Simulation summary

Sn₂PtS₄Se₂, atomically thin sheet, in-plane strain: +1.6%, biaxial by PBEsol -> energy relative to the unstrained cell 5.420 meV/atom, mean in-plane stress, positive in tension 1.401 N/m
monoclinic ordered W₀.₈₇₅Mo₀.₁₂₅ (C2/m), under biaxial strain of -1.2% in the (001) plane by GFN1-xTB (tight binding) -> energy relative to the unstrained cell 7.749 meV/atom, mean in-plane stress, positive in tension -6.295 GPa
h-BN (P63/mmc), +2% biaxial strain in the (0001) plane by rev-vdW-DF2 -> energy relative to the unstrained cell 22.56 meV/atom, mean in-plane stress, positive in tension 19.58 GPa
tetragonal ordered KTa₀.₅Nb₀.₅O₃ (P4mm), +1.5% uniaxial deformation along [100], cell otherwise fixed by PBE -> energy relative to the unstrained cell 3.036 meV/atom, uniaxial stress, positive in tension 5.190 GPa
trigonal tellurium (P3₂21), [11̄00] axis strained uniaxially by -4.5% by PET-OMat-S+D3(BJ) (machine-learned potential) -> energy relative to the unstrained cell 1.189 meV/atom, uniaxial stress, positive in tension -0.194 GPa
wurtzite gallium nitride, [112̄0] axis strained uniaxially by +0.5% by PET-OMat-S+D3(BJ) (machine-learned potential) -> energy relative to the unstrained cell 0.278 meV/atom, uniaxial stress, positive in tension 1.511 GPa
orthorhombic ordered SnS₀.₂Se₀.₄Te₀.₄ (Imm2), +3% biaxial strain in (100), no Poisson relaxation by PBE -> energy relative to the unstrained cell 11.26 meV/atom, mean in-plane stress, positive in tension 1.786 GPa
NaNbCl6, sheet, -1.5% biaxial strain in its plane by r2SCAN+D3(BJ)-ATM -> energy relative to the unstrained cell 0.840 meV/atom, mean in-plane stress, positive in tension -0.343 N/m
rhombohedral ordered InP₀.₅As₀.₅ (R3m), [112̄0] axis strained uniaxially by +2% by LAK -> energy relative to the unstrained cell 2.910 meV/atom, uniaxial stress, positive in tension 1.651 GPa
rhombohedral InAlO₃ (R32), [0001] axis strained uniaxially by +0.75% by PBEsol -> energy relative to the unstrained cell 0.379 meV/atom, uniaxial stress, positive in tension 1.785 GPa
orthorhombic ordered Cd₀.₅Zn₀.₅Se₀.₅S₀.₅ (Pmm2), under biaxial strain of -3% in the (001) plane by r2SCAN -> energy relative to the unstrained cell 9.096 meV/atom, mean in-plane stress, positive in tension -2.096 GPa
W3MoO12 (Pmm2), +3% uniaxial strain along [001] by PBEsol -> energy relative to the unstrained cell 4.926 meV/atom, uniaxial stress, positive in tension 3.568 GPa
orthorhombic ordered Mg₀.₅Cd₀.₅SnO₃ (Pmn2₁), under biaxial strain of -0.75% in the (001) plane by PBEsol -> energy relative to the unstrained cell 1.385 meV/atom, mean in-plane stress, positive in tension -2.318 GPa
orthorhombic Ba₂SrTi₃O₉ (Cmmm), under biaxial strain of +1% in the (001) plane by PBEsol -> energy relative to the unstrained cell 2.463 meV/atom, mean in-plane stress, positive in tension 3.444 GPa
W3MoS7Se (P3m1), +2% biaxial strain in the (0001) plane, other dimensions held by GFN1-xTB (tight binding) -> energy relative to the unstrained cell 9.376 meV/atom, mean in-plane stress, positive in tension 4.157 GPa
orthorhombic ZrTi₂O (Cmmm), sheared by +5.4% between the [001] and [100] axes by PET-OMAD-S (machine-learned potential) -> energy relative to the unstrained cell 5.121 meV/atom, shear stress 2.106 GPa
WO3 (Cmcm), +4.5% shear strain between [001] and [100] by PBE -> energy relative to the unstrained cell 5.810 meV/atom, shear stress 2.871 GPa
tetragonal LiAg₃Cl₂Br₂ (P4mm), [100] axis strained uniaxially by +2% by PBE -> energy relative to the unstrained cell 0.666 meV/atom, uniaxial stress, positive in tension 0.490 GPa
rhombohedral ordered BaS₀.₅Te₀.₅ (R3̄m), under biaxial strain of +1.5% in the (0001) plane by PET-OMAD-S+D3(BJ) (machine-learned potential) -> energy relative to the unstrained cell 2.608 meV/atom, mean in-plane stress, positive in tension 0.806 GPa
CaZrSi2 (Amm2), +2% biaxial strain in the (001) plane by PBE (remark: doubtful: it includes the strain energy of another functional's geometry) -> energy relative to the unstrained cell -0.281 meV/atom
orthorhombic magnesium silicon nitride, under biaxial strain of -1% in the (100) plane by SevenNet-0+D3(BJ) (machine-learned potential) -> energy relative to the unstrained cell 2.227 meV/atom, mean in-plane stress, positive in tension -3.390 GPa
TaSnTe₄, atomically thin sheet, in-plane strain: +1%, biaxial by PBEsol -> energy relative to the unstrained cell 1.750 meV/atom, mean in-plane stress, positive in tension 0.583 N/m
zinc-blende gallium arsenide, [110] axis strained uniaxially by +1.6% by rSCAN -> energy relative to the unstrained cell 2.178 meV/atom, uniaxial stress, positive in tension 1.888 GPa
monoclinic ordered Ga₀.₇₅Al₀.₂₅P (Cm), under biaxial strain of +1% in the (010) plane by GFN1-xTB (tight binding) -> energy relative to the unstrained cell 1.940 meV/atom, mean in-plane stress, positive in tension 1.389 GPa
antifluorite Li2Se (Fm-3m), +1.5% biaxial strain in the (110) plane by PBE -> energy relative to the unstrained cell 1.722 meV/atom, mean in-plane stress, positive in tension 1.105 GPa
monoclinic ordered Sn₀.₂₅Ge₀.₇₅S₀.₅Se₀.₅ (Pm), under biaxial strain of +0.8% in the (001) plane by rev-vdW-DF2 -> energy relative to the unstrained cell 0.759 meV/atom, mean in-plane stress, positive in tension 0.690 GPa
hexagonal ordered Ta₀.₂Nb₀.₈N (P6̄m2), under biaxial strain of -1.2% in the (112̄0) plane by MACE-MPA-0 (machine-learned potential) -> energy relative to the unstrained cell 7.719 meV/atom, mean in-plane stress, positive in tension -9.582 GPa
orthorhombic HfZr₃Ti₂N₆ (Amm2), under biaxial strain of -1.5% in the (001) plane by MACE-MPA-0 (machine-learned potential) -> energy relative to the unstrained cell 9.256 meV/atom, mean in-plane stress, positive in tension -8.999 GPa
orthorhombic Fe₃NiB₄ (Imm2), [001] axis strained uniaxially by -2% by MACE-MPA-0 (machine-learned potential) -> energy relative to the unstrained cell 3.489 meV/atom, uniaxial stress, positive in tension -7.118 GPa
orthorhombic Ta₂NbC₃ (Immm), sheared by +5.4% between the [100] and [010] axes by PET-OMat-S (machine-learned potential) -> energy relative to the unstrained cell 14.30 meV/atom, shear stress 7.844 GPa
tetragonal InGa₂Sb₃ (I4̄m2), +2.4% biaxial strain in (100), no Poisson relaxation by PBEsol -> energy relative to the unstrained cell 11.54 meV/atom, mean in-plane stress, positive in tension 2.487 GPa
Mg3ZnO4 (Cmmm), -3% biaxial strain in the (001) plane, other dimensions held by MACE-MPA-0 (machine-learned potential) -> energy relative to the unstrained cell 22.27 meV/atom, mean in-plane stress, positive in tension -13.00 GPa